- 5-layer stack of WSe2 in AbA CaC AbA BcB CbC stacking, sites lettered from the bottom, anions in capitals: optB86b-vdW (remark: not checked against measurements) lattice constant (fixed at the lone layer's) 3.297 Å, interlayer binding energy (per interface) 24.98 meV/Å², electrostatic potential step (vacuum above minus below) -51.0 mV, out-of-plane 2D polarization (positive upward) -0.452 pC/m